Tl2Cu2SnSe4 [Fmm2], (110) surface, 16.0 Å film / HISS (remark: doubtful: the cells may differ in a second way, such as a distortion that only some of them made, so their differences needn't come from the stated change) / computed lowest direct bandgap 1.758 eV
tetragonal Ni<sub>3</sub>Co<sub>2</sub> [I4/mmm] / HSE06 hybrid DFT (remark: doubtful: the cells may be in different spin or electronic states, so their differences needn't come from the stated change) / magnetization M 1.21 Bohr magnetons per atom
chi-Co<sub>3</sub>W / r²SCAN+rVV10 / density of electronic states g(E) within roughly 0.4 eV on either side of the Fermi level 0.591 states/eV per atom / electron spin polarization in an energy window around E<sub>F</sub> -0.46 % / highest spin magnetic moment among all atomic sites 0.719 μ_B
B2 ZnSc [Pm-3m] / r2SCAN meta-GGA / a-axis lattice constant 3.334 angstrom / volumetric mass density 4.944 g/cm³ / average distance from each atom to its closest neighbor 2.887 angstrom / minimum interatomic distance 2.887 angstrom; vs experiment: a = 3.35 Å (CsCl type, 298 K)
trigonal Cu<sub>3</sub>Ag<sub>2</sub>Co<sub>3</sub> [P3m1] / MACE-MPA-0 (machine-learned potential) / incompressibility 129 GPa
ZrFeH [Pmma] / r²SCAN+rVV10 / electron spin polarization in an energy window around E<sub>F</sub> 9.48 % / highest spin magnetic moment among all atomic sites 1.599 μ_B
rhombohedral Al<sub>4</sub>PtRu [R-3m], (11-20) face, 6.2 Å thick / AM05 (remark: doubtful: it includes the strain energy of another functional's geometry) / surface energy γ 1.56 J m⁻²
trigonal GaCu<sub>2</sub>Ni<sub>3</sub> [P-3m1] / r2SCAN meta-GGA / ΔE<sub>f</sub> -0.14 eV atom⁻¹
orthorhombic RhIr<sub>5</sub> [Amm2], (110) face, 3.5 Å thick / HSE06 hybrid DFT (remark: doubtful: it includes the strain energy of another functional's geometry) / surface energy γ 2.74 J m⁻²
tetragonal Ga<sub>2</sub>Se<sub>2</sub>Te [I4<sub>1</sub>md], mercury incorporated on the gallium sublattice, 1-in-16 replacement / HLE17 / total magnetic moment per cell 1.004 μ_B / highest spin magnetic moment among all atomic sites 0.225 μ_B
hexagonal Cu<sub>2</sub>Au<sub>7</sub> [P-62m] / BEEF-vdW / density of electronic states g(E) within roughly 0.2 eV on either side of the Fermi level 0.271 states/eV per atom
tetragonal NiCo<sub>3</sub> [I4/mmm], (100) face, 5.2 Å thick / r2SCAN meta-GGA / surface energy γ 2.55 J m⁻²